r2SCAN+U gives Cr2Ta2O11 (P21/m) a bulk modulus of 36 GPa.
DFT (r2SCAN) gives Sc4BS3 (R-3m, #166) a shear modulus of 59 GPa and a Young's modulus of 149 GPa.